[HSE06+SOC] ZnY₂BaO₅ in #62, conduction electrons: maximum power factor divided by relaxation time at 300 K = 7.2 ×10¹⁰ W/(m K² s), maximum power factor divided by relaxation time at 600 K = 16 ×10¹⁰ W/(m K² s), maximum power factor divided by relaxation time at 900 K = 24 ×10¹⁰ W/(m K² s)